Compound	Symmetry	System	Theory	Result
Sr-Ag-Bi compound Sr2AgBi	P4/mmm	P4/mmm (form 2) before relaxation	DFT-PBEsol	computed band-gap energy 0.00 eV
GdNi2P2 (gadolinium nickel phosphide)	I4/mmm	-	MVS	mean density of states in a window of roughly ±0.2 eV centred on EF 0.315 states/eV per atom; spin polarization P close to the Fermi level 2.32 %; maximum local spin moment 6.773 Bohr magnetons